tetragonal STO, chromium atom occupying a titanium lattice site (Cr_{Ti}), q = 0, S = 1, approximate C1 symmetry | DD-PBE0 on HSE06 geometries (remark: some of the distortion may be the host's own) | net unpaired spin on all chromium atoms combined 1.90 electrons | net unpaired spin on all oxygen atoms combined 0.06 electrons | net unpaired spin on all strontium atoms combined 0.01 electrons | net unpaired spin on all titanium atoms combined 0.03 electrons
rutile (titania), chromium atom occupying a titanium lattice site (Cr_{Ti}), q = 0, S = 1, approximate C2 symmetry | HSE06 | net unpaired spin on all chromium atoms combined 2.03 electrons | net unpaired spin on all oxygen atoms combined -0.10 electrons | net unpaired spin on all titanium atoms combined 0.07 electrons
disilicon dinitride oxide (Cmc21, orthorhombic), chromium atom occupying a silicon lattice site (Cr_{Si}), q = 0, S = 1, approximate C1 symmetry | HSE06 | net unpaired spin on all chromium atoms combined 1.90 electrons | net unpaired spin on all nitrogen atoms combined 0.03 electrons | net unpaired spin on all oxygen atoms combined 0.02 electrons | net unpaired spin on all silicon atoms combined 0.05 electrons